Calculated properties

Calculations on lithium fluoride (LiF) in Fm-3m with r2SCAN yield an elastic constant C66 of 69.6 GPa.

Calculations on fluorite europium(II) fluoride with r2SCAN yield an elastic constant C66 of 31.7 GPa.